Relaxed structures from a DFT study of C on S's site in MoS2 (P63/mmc)

They can include metastable forms and reference structures, such as a clean host or a free molecule. Learned potentials proposed many of the starting structures, and made any amorphous part.

A periodic cell (CMo40S79), relaxed in HSE06:
120
Lattice="12.676 0 0 1.5845 -2.7444 -12.324 1.5845 13.7222 0" pbc="T T T"
S 3.17 -1.833 -10.779
S 6.339 -1.833 -10.78
S 9.509 -1.832 -10.782
S 12.677 -1.832 -10.78
S 4.755 0.911 -10.782
S 7.928 0.913 -10.783
S 11.089 0.914 -10.783
S 14.261 0.911 -10.781
S 3.17 3.655 -10.782
S 6.34 3.655 -10.783
S 9.508 3.651 -10.784
S 12.677 3.655 -10.784
S 4.755 6.402 -10.781
S 7.924 6.4 -10.781
S 11.093 6.4 -10.782
S 14.262 6.402 -10.781
S 3.17 9.146 -10.778
S 6.339 9.146 -10.779
S 9.508 9.146 -10.78
S 12.678 9.146 -10.78
Mo 1.586 -0.917 -9.244
Mo 4.755 -0.918 -9.244
Mo 7.924 -0.917 -9.246
Mo 11.093 -0.917 -9.246
Mo 3.17 1.827 -9.245
Mo 6.34 1.826 -9.247
Mo 9.508 1.826 -9.242
Mo 12.676 1.826 -9.247
Mo 4.755 4.571 -9.247
Mo 7.925 4.57 -9.247
Mo 11.093 4.57 -9.247
Mo 14.261 4.571 -9.247
Mo 3.17 7.316 -9.244
Mo 6.339 7.316 -9.244
Mo 9.509 7.315 -9.245
Mo 12.677 7.316 -9.245
Mo 4.755 10.061 -9.242
Mo 7.924 10.06 -9.244
Mo 11.093 10.061 -9.245
Mo 14.262 10.061 -9.243
S 1.585 0.914 -7.709
S 4.755 0.913 -7.709
S 7.923 0.911 -7.709
S 11.094 0.912 -7.708
S 3.17 3.657 -7.71
S 6.339 3.655 -7.712
S 9.509 3.657 -7.709
S 12.677 3.656 -7.71
S 4.754 6.4 -7.709
S 7.924 6.4 -7.71
S 11.093 6.4 -7.71
S 14.261 6.4 -7.708
S 3.17 9.145 -7.706
S 6.34 9.146 -7.707
S 9.509 9.146 -7.708
S 12.677 9.146 -7.708
S 4.755 11.891 -7.706
S 7.924 11.891 -7.708
S 11.093 11.891 -7.709
S 14.261 11.891 -7.707
S 7.925 4.566 -4.71
S 1.588 -0.917 -4.594
S 4.755 -0.928 -4.597
S 7.924 -0.937 -4.603
S 11.096 -0.926 -4.596
S 3.173 1.825 -4.596
S 6.336 1.793 -4.622
S 9.513 1.794 -4.622
S 12.678 1.825 -4.596
S 1.588 4.572 -4.599
S 4.73 4.578 -4.622
S 11.121 4.578 -4.623
S 3.163 7.322 -4.604
S 6.318 7.329 -4.623
S 9.532 7.328 -4.624
S 12.688 7.321 -4.605
S 7.924 10.05 -4.599
S 4.752 10.063 -4.597
S 11.099 10.058 -4.6
S 14.264 10.064 -4.597
Mo 1.588 0.914 -3.06
Mo 4.765 0.905 -3.068
Mo 7.925 0.899 -3.074
Mo 11.086 0.907 -3.068
Mo 3.174 3.663 -3.067
Mo 6.346 3.655 -3.121
Mo 9.504 3.655 -3.122
Mo 12.677 3.663 -3.068
Mo 1.588 6.402 -3.064
Mo 4.75 6.402 -3.075
Mo 7.925 6.39 -3.122
Mo 11.1 6.401 -3.075
Mo 3.17 9.146 -3.061
Mo 6.334 9.135 -3.069
Mo 9.516 9.134 -3.07
Mo 12.681 9.145 -3.062
Mo 4.756 11.888 -3.058
Mo 7.925 11.878 -3.062
Mo 11.094 11.882 -3.061
Mo 14.264 11.89 -3.058
C 7.925 4.567 -2.275
S 3.18 1.83 -1.53
S 6.36 1.848 -1.547
S 9.489 1.849 -1.547
S 12.671 1.831 -1.53
S 1.587 4.574 -1.528
S 4.789 4.573 -1.547
S 11.061 4.573 -1.548
S 3.173 7.314 -1.53
S 6.354 7.282 -1.548
S 9.496 7.281 -1.548
S 12.677 7.313 -1.53
S 7.926 10.043 -1.531
S 1.587 10.06 -1.523
S 4.757 10.054 -1.525
S 11.093 10.051 -1.526
S 3.172 12.807 -1.522
S 6.346 12.801 -1.525
S 9.508 12.798 -1.529
S 12.674 12.805 -1.525

A periodic cell (CMo40S79, charge -1, net moment 1 μB), relaxed in HSE06:
120
Lattice="12.676 0 0 1.5845 -2.7444 -12.324 1.5845 13.7222 0" pbc="T T T"
S 3.168 -1.83 -10.784
S 6.338 -1.829 -10.786
S 9.507 -1.828 -10.787
S 12.676 -1.829 -10.785
S 4.753 0.914 -10.787
S 7.926 0.917 -10.79
S 11.088 0.917 -10.789
S 14.26 0.914 -10.786
S 3.168 3.659 -10.787
S 6.339 3.659 -10.789
S 9.507 3.655 -10.79
S 12.675 3.658 -10.789
S 4.753 6.405 -10.786
S 7.923 6.404 -10.787
S 11.092 6.404 -10.787
S 14.26 6.404 -10.785
S 3.169 9.149 -10.783
S 6.338 9.149 -10.784
S 9.507 9.149 -10.786
S 12.676 9.149 -10.784
Mo 7.923 -0.913 -9.251
Mo 11.091 -0.913 -9.25
Mo 3.169 1.83 -9.25
Mo 6.339 1.829 -9.253
Mo 12.674 1.83 -9.251
Mo 4.754 4.574 -9.251
Mo 7.923 4.573 -9.251
Mo 11.091 4.573 -9.253
Mo 14.26 4.574 -9.25
Mo 9.507 7.319 -9.25
Mo 1.584 -0.914 -9.248
Mo 4.753 -0.914 -9.249
Mo 9.507 1.83 -9.249
Mo 3.169 7.319 -9.248
Mo 6.338 7.319 -9.249
Mo 12.675 7.319 -9.249
Mo 4.753 10.064 -9.247
Mo 7.923 10.064 -9.248
Mo 11.091 10.064 -9.249
Mo 14.26 10.064 -9.247
S 1.583 0.917 -7.713
S 4.754 0.917 -7.714
S 7.922 0.916 -7.713
S 11.092 0.916 -7.713
S 3.169 3.66 -7.714
S 6.337 3.658 -7.716
S 9.508 3.66 -7.715
S 12.675 3.659 -7.714
S 4.754 6.403 -7.713
S 7.923 6.404 -7.715
S 11.091 6.403 -7.714
S 14.26 6.403 -7.712
S 3.168 9.149 -7.71
S 6.339 9.148 -7.711
S 9.507 9.149 -7.712
S 12.675 9.149 -7.711
S 4.754 11.894 -7.711
S 7.923 11.894 -7.712
S 11.091 11.895 -7.713
S 14.259 11.895 -7.711
S 7.924 4.568 -4.748
S 1.587 -0.917 -4.6
S 4.757 -0.92 -4.603
S 7.924 -0.928 -4.608
S 11.091 -0.919 -4.602
S 3.173 1.829 -4.604
S 6.343 1.815 -4.622
S 9.505 1.815 -4.622
S 12.677 1.828 -4.604
S 1.586 4.574 -4.605
S 4.748 4.578 -4.622
S 11.101 4.577 -4.622
S 3.167 7.32 -4.609
S 6.33 7.315 -4.623
S 9.519 7.314 -4.624
S 12.682 7.318 -4.609
S 4.756 10.06 -4.603
S 7.924 10.053 -4.606
S 11.093 10.055 -4.604
S 14.262 10.063 -4.602
Mo 1.587 0.915 -3.068
Mo 4.761 0.916 -3.075
Mo 7.924 0.908 -3.079
Mo 11.088 0.917 -3.074
Mo 3.176 3.66 -3.075
Mo 6.39 3.684 -3.12
Mo 9.458 3.684 -3.12
Mo 12.673 3.66 -3.075
Mo 7.924 6.34 -3.121
Mo 1.587 6.403 -3.07
Mo 4.755 6.401 -3.079
Mo 11.094 6.4 -3.08
Mo 3.171 9.146 -3.068
Mo 6.342 9.135 -3.075
Mo 9.507 9.134 -3.076
Mo 12.678 9.144 -3.068
Mo 4.758 11.889 -3.065
Mo 7.926 11.884 -3.069
Mo 11.091 11.885 -3.068
Mo 14.261 11.892 -3.065
C 7.924 4.569 -2.109
S 6.362 1.866 -1.551
S 9.486 1.866 -1.551
S 4.8 4.57 -1.551
S 11.049 4.57 -1.551
S 6.364 7.274 -1.551
S 9.484 7.273 -1.551
S 3.18 1.834 -1.538
S 12.67 1.834 -1.537
S 1.587 4.573 -1.535
S 3.176 7.313 -1.536
S 12.673 7.312 -1.536
S 7.925 10.046 -1.538
S 11.087 10.049 -1.534
S 1.585 10.06 -1.532
S 4.762 10.052 -1.533
S 3.172 12.808 -1.531
S 6.347 12.81 -1.533
S 9.508 12.806 -1.536
S 12.67 12.812 -1.533
